KLi2TaTe4 (I-42m, No. 121) by r²SCAN+rVV10 -> crystallographic density D_x 4.90 g/cc, decomposition energy (negative if stable) 100 meV/atom, cohesive energy E_c 3.58 eV per atom